Ni2ZnAl [Fm-3m, no. 225] was studied in r2SCAN, where its K_0 equals 174 GPa. Within r2SCAN, Sr3V2MoO9 [P4/mmm] is found to have a K_0 of 189 GPa.